## gaseous LaCp2(OSiMe3)
PBE0-D3(BJ) results
shortest La-C bond length (center to ligand): 2.809 Å
r_max(La–C), central atom to ligand: 2.836 Å
La-O bond distance, center to ligand: 2.158 Å
IAO net atomic charge on the central lanthanum atom: 1.24 e
Bader partial charge on the La centre: 2.00 e